Mg, (10-11) film, about 11 Å thick, with Li for the outermost Mg by PBE → mean distance to the nearest neighbour 3.114 Å, height between the outermost atoms 9.139 Å, distance from a replaced site to the nearest atom of the rest of the film 3.023 Å
K5Cl3Br2 in C2/m, No. 12, Cl-site S (site 2 of 2), 11.1% S by PBE (remark: doubtful) → largest spin moment on one atom 0.504 μB